With RPBE, we obtain for the Ta-W compound Ta3W4 (space group No. 139) (remark: −1.61 eV on another face) a RPBE adsorption energy of OH of -1.385 eV. Calculations on the (11-20) facet of calcium iridium oxide (Ca4IrO6) (space group No. 167) with RPBE yield a RPBE adsorption energy of OH of -0.43 eV, a RPBE adsorption energy of OOH of 2.87 eV and a DFT-RPBE adsorption energy of OH relative to that of OOH of -3.303 eV. Calculations on Pd4PbSb3 (space group P-6m2) (slab: large) with RPBE yield a RPBE adsorption energy of OH of 0.39 eV, a RPBE adsorption energy of OOH of 3.78 eV and a DFT-RPBE adsorption energy of OH relative to that of OOH of -3.39 eV. With RPBE, we obtain for the (110) facet of silver gallium selenide (Ag2GaSe3) (space group No. 9) (remark: relaxed again to a volume 10% larger than its try's) a RPBE adsorption energy of OH of 0.74 eV. Calculations on the (100) facet of lanthanum bismuth telluride (La4BiTe3) (space group No. 139) with RPBE yield a RPBE adsorption energy of OH of -1.29 eV, a RPBE adsorption energy of OOH of 2.27 eV and a DFT-RPBE adsorption energy of OH relative to that of OOH of -3.555 eV. With RPBE, we obtain for the (11-20) facet of CdAl4As4Se (space group No. 160) a RPBE adsorption energy of OH of -0.26 eV, a RPBE adsorption energy of H2O of -0.88 eV and a DFT-RPBE adsorption energy of OH relative to that of H2O of 0.62 eV. With RPBE, we obtain for silver rhodium telluride (AgRhTe4) (space group No. 14) (slab: large) (remark: +1.07 eV on another face) a RPBE adsorption energy of OH of 0.81 eV. Calculations on the (100) surface of In2BiSe (space group I41/amd) with RPBE (remark: relaxed again to a volume 10% larger than its try's) yield a RPBE adsorption energy of OH of 0.29 eV. Calculations on the (210) facet of manganese nickel silicide (MnNiSi) (space group No. 62) with RPBE yield a RPBE adsorption energy of OH of 0.40 eV. Calculations on the (111) surface of Mn4Fe3Al (space group Fmmm) (slab: large) with RPBE yield a RPBE adsorption energy of OH of -0.76 eV. Calculations on the (0001) facet of zirconium bromide (ZrBr) (space group No. 166) with RPBE yield a RPBE adsorption energy of OH of 0.48 eV, a RPBE adsorption energy of OOH of 4.98 eV and a DFT-RPBE adsorption energy of OH relative to that of OOH of -4.5 eV. With RPBE, we obtain for the Na-Sr compound NaSr2 (space group No. 12) (slab: large) a RPBE adsorption energy of OH of -2.12 eV. With RPBE, we obtain for the (11-21) surface of PrMgIn (space group P-62m) a RPBE adsorption energy of OH of -2.01 eV, a RPBE adsorption energy of Cl of -2.54 eV and an E_ads(Cl) − E_ads(OH) (RPBE) of -0.532 eV. With RPBE, we obtain for the (011) facet of In3AsS2 (space group No. 71) a RPBE adsorption energy of OH of 0.08 eV. Calculations on the (211) surface of A15 Mo3Pt (space group Pm-3n) with RPBE yield a RPBE adsorption energy of OH of -0.85 eV. Calculations on the (20-1) facet of copper zirconium telluride (Cu2ZrTe3) (space group No. 12) with RPBE (remark: relaxed again to a volume 9% larger than its try's) yield a RPBE adsorption energy of OH of -0.34 eV, a RPBE adsorption energy of OOH of 3.06 eV and a DFT-RPBE adsorption energy of OH relative to that of OOH of -3.399 eV.